Calculated properties

| crystal | symmetry | system | functional | remark | result |
|---|---|---|---|---|---|
| N substituting for one Ta atom at a depth of 0.8 Å in Si-terminated TaSi2(10-12) | - | off-site relaxation of N | RPBE on rescaled rev-vdW-DF2 geometries | the same calculation in rev-vdW-DF2 missed its lab check on pure metals; a host atom moved far off its site; metastable, as a structure with a displaced host atom lies lower | substitution energy (N taken from gaseous NH3 minus 3/2 H2, Ta returned to solid Ta) 3.35 eV; segregation energy (from the like site 4.2 Å deep, negative if this site is favored) -1.91 eV |
| GaN (wurtzite), Ca content 33.3% and Nb content 16.7% of cation sites | - | zero pressure, one Ga24Ca16Nb8N48 SQS, single-domain state | DFT (LDA) | the same calculation in r2SCAN+rVV10 missed its lab check; uncertain, as one strain is very soft; functionals disagree widely | piezoelectric constant d33 30.0 pm/V |
| the gas-phase dissociation MoH2Cl2 → MoHCl2 + H | - | - | r2SCAN-D4//ωB97X-D3(BJ) | not checked against measurements | bond dissociation energy at 0 K 2.56 eV |
| N at the Σ11 (113)[1-10] symmetric tilt grain boundary in fcc Cu | - | interstitial dopant, areal concentration 4.72×10¹⁸ m⁻² | PBEsol + Landauer transport | the same calculation in r2SCAN missed its lab check on pure metals' clean boundaries; may not be converged | specific resistance added to the clean boundary's 0.694 fΩ m²; specific resistance 0.759 fΩ m²; mean electron reflection probability 46.3 %; Landauer conductance per area 0.6100 ×10¹⁵ S/m² |
| AgS → Ag + S (gas phase) | - | - | r2SCAN-D4//ωB97X-D3(BJ) | not checked against measurements | bond dissociation energy at 0 K 2.44 eV |
| [VO(C2O4)(OH)(H2O)2] in aqueous solution | - | distorted octahedral, singlet, ligand bound by 2 carboxyl O; ligand, in any protonation state: oxalate | ωB97M-V/SMD//B3LYP-D4 with no outer waters | - | HOMO energy -10.350 eV; LUMO energy (may be a diffuse state) -1.367 eV; continuum solvation energy -193.6 kJ/mol; dipole moment 17.57 D |
| copper dialuminide(1 1 0) surface | #140 | outer planes as cut: Al/Cu2/Al/Al2 at depths of 0.0/0.8/1.6/2.9 Å, axes: 6.0 × 6.0 × 4.9 Å | RPBE//rev-vdW-DF2 | not checked against measurements | work function 4.20 eV |
| bare Ru(0001) surface versus a methylated amorphous SiO2 surface used to model SiOCH, with 2.8 Si-CH3 and 1.4 OH per nm² | - | initial uptake of (ethylcyclopentadienyl)(pyrrolyl)ruthenium after the inhibitor acetylacetone (enol) (100 Pa; a full layer wherever it stays), at 10 Pa precursor | transition-state theory on r2SCAN+rVV10 (no better than guessing on published processes) | this method missed its lab check on sticking probabilities; first steps on ideal surfaces, not a film's selectivity; one patch of a glass that a learned potential made; the limits are for a further step that takes 1 s or no time; the slab may have a lower form; this approach missed its lab check on selectivity; uptake on Ru(0001) is rough | lower limit of log10 of the uptake rate on Ru(0001) over that on SiOCH (150 °C) -4.6; lower limit of log10 of the uptake rate on Ru(0001) over that on SiOCH (250 °C) -4.7; lower limit of log10 of the uptake rate on Ru(0001) over that on SiOCH (350 °C) -4.6; upper limit of log10 of the uptake rate on Ru(0001) over that on SiOCH (150 °C) -2.5; upper limit of log10 of the uptake rate on Ru(0001) over that on SiOCH (250 °C) -2.9; upper limit of log10 of the uptake rate on Ru(0001) over that on SiOCH (350 °C) -3.1 |
| amorphous phase of InGaZnO4 (3 K/ps quench) | - | O atom (neighbours Ga at 1.80 Å (which has 4 O), Zn at 1.96 Å (4 O), In at 2.16 Å (5 O)), sample 1, generated by quenching, no defect introduced, smeared by 1 eV, energy axis anchored to the peak position measured for ZnO | r2SCAN with a full core hole | not checked against measurements; a learned potential made the glass | peak cross-section of the O K-edge absorption (1st of 6 peaks) 0.87 Mb; peak cross-section of the O K-edge absorption (2nd of 6 peaks) 0.87 Mb; peak cross-section of the O K-edge absorption (3rd of 6 peaks) 0.85 Mb; peak cross-section of the O K-edge absorption (4th of 6 peaks) 0.44 Mb; peak cross-section of the O K-edge absorption (5th of 6 peaks) 0.46 Mb; peak cross-section of the O K-edge absorption (6th of 6 peaks) 0.45 Mb |
| single Al adatom on a free-standing pristine 1H-MoTe2 monolayer | - | - | rev-vdW-DF2 on r2SCAN+rVV10 geometries | not checked against measurements; a trap on the path costs more to leave | barrier to pass through the sheet from where it lands 1.60 eV |
| reaction Rh(C2H4)2(acac)* → Rh(CH3C(O)CHC(CH2)O)(C2H4)2* + H* on Rh(111) precovered with 23.5 B per nm² | - | 1.57 nm² cell, acac: acetylacetonate | harmonic transition-state theory on RPBE//rev-vdW-DF2 | the layer has a lower arrangement that the search missed; the search may have missed a lower arrangement of the layer | log10 of the reaction probability per collision from the gas (300 °C) -17.7 |
| aqueous-phase Si–C scission by F⁻ in the Si(CH2SiH3)(OH)2-CH2SiH3 cluster model of SiC or SiCO | - | associative pathway, 3 additional explicit waters, etchant concentration 1 mol/L | ωB97M-V/SMD//B3LYP-D4 | this method missed its lab check; the change with temperature is unreliable | Gibbs energy barrier at 80 °C (largest rise from the reactants or any minimum reached first) 153.3 kJ/mol; log10 of the Eyring rate per bond in s⁻¹ (80 °C, 1 mol/L of etchant) -9.8 |